DFT results

Q: What does r2SCAN meta-GGA give for a neutral Mn-on-Sb antisite (4-fold site) in CaMnSb2 (P4/nmm) (32-atom cell) (remark: not the ground state)?
A: The mean radial displacement of the defect's first coordination shell (positive outward) is -0.249 Å and the largest atomic shift in the host crystal is 0.252 Å.